DFT results

With DFT-r2SCAN, we obtain for bismuth ruthenium oxide (Bi₆RuO₁₂) (P1̄) a density of 9.02 g/cm³, an energy above competing phases of 25 meV/atom, a cohesive energy of 4.06 eV/atom and a states at Fermi level of 0.17 per eV per atom.

Calculations on ThMnSbN (P4/nmm) with DFT-r2SCAN yield a density of 8.22 g/cm³ and a cohesive energy of 5.37 eV/atom.

Calculations on Li₂ZnSeS (R3m) with DFT-r2SCAN yield a density of 3.33 g/cm³ and a cohesive energy of 3.25 eV/atom.

With DFT-r2SCAN, we obtain for titanium vanadium aluminum boride (TiVAl₄B₁₂) (P6/mmm) a density of 3.74 g/cm³, an energy above competing phases of 52 meV/atom, a cohesive energy of 5.74 eV/atom and a states at Fermi level of 0.15 per eV per atom.

With DFT-PBEsol, we obtain for Zr₂InC MAX phase a density of 7.17 g/cm³, an energy above competing phases of -43 meV/atom and a states at Fermi level of 0.27 per eV per atom. As measured, Zr2InC (P63/mmc) has a density of 7.1 g/cm³.

With r²SCAN+rVV10, we obtain for HgCd7Te8 (F-43m) a density of 6.02 g/cm³, an energy above competing phases of 2 meV/atom and a cohesive energy of 2.35 eV/atom.

Calculations on Zr₃TiO₄S₄ (R3) with DFT-r2SCAN yield a density of 4.74 g/cm³, an energy above competing phases of 46 meV/atom and a cohesive energy of 6.41 eV/atom.

With r²SCAN+rVV10, we obtain for PbSi₂O₆ (C2/c) a density of 5.26 g/cm³, an energy above competing phases of 65 meV/atom and a cohesive energy of 5.63 eV/atom.

Calculations on Cu3Sc7Ge4W12S42 (P1) with DFT-r2SCAN yield a density of 5.25 g/cm³, an energy above competing phases of 51 meV/atom and a cohesive energy of 5.12 eV/atom.

Calculations on hafnium aluminum carbide (HfAl₄C₄) (P3̄m1) with DFT-r2SCAN yield a density of 5.29 g/cm³, an energy above competing phases of 12 meV/atom, a cohesive energy of 6.09 eV/atom and a states at Fermi level of 0.12 per eV per atom.

With DFT-PBEsol, we obtain for intermetallic Nb₃Tc₂Ru₂Zn₂ (I4/mmm) a density of 10.02 g/cm³, an energy above competing phases of 3 meV/atom and a states at Fermi level of 0.50 per eV per atom.

With DFT-r2SCAN, we obtain for ZnBe7O8 (P-4m2) a density of 3.62 g/cm³, an energy above competing phases of 47 meV/atom and a cohesive energy of 5.94 eV/atom.

Calculations on VSbO₃ (R3̄) with r²SCAN+rVV10 yield a density of 4.99 g/cm³, an energy above competing phases of 37 meV/atom and a cohesive energy of 5.30 eV/atom.

With DFT-r2SCAN, we obtain for chalcopyrite Ga₀.₅Al₀.₅P a density of 3.23 g/cm³, an energy above competing phases of 4 meV/atom and a cohesive energy of 3.93 eV/atom.

With DFT-r2SCAN, we obtain for intermetallic Ti₂CoCuSn₂ (P4̄m2) a density of 7.22 g/cm³, an energy above competing phases of -55 meV/atom and a cohesive energy of 4.45 eV/atom.

With DFT-r2SCAN, we obtain for AlSi₄C₄N (R3m) a density of 3.23 g/cm³ and a cohesive energy of 6.29 eV/atom.